First-principles data

Ru(0001) (clean surface), (cyclopentadienyl)trimethoxohafnium adsorbed on a full inhibitor layer of butanethiol (bound by BuSH → C4H9S* + ½ H2; 5.7 per nm²), lateral cell area: 1.57 nm²
functional: rev-vdW-DF2//r²SCAN+rVV10
remark: not checked against measurements
adsorption energy of the intact molecule, negative when bound: -0.45 eV

amorphous InGaZnO$_4$ with one O atom replaced by F, charge +1, as a fluoride ion, with F bonded to Ga at 1.92 Å, Ga at 2.09 Å, Zn at 2.18 Å
functional: r2SCAN meta-GGA
remark: a learned potential made the glass
highest harmonic vibrational frequency of the defect atoms (host fixed): 427 cm-1
AIM charge q(F) of that atom: -0.80 e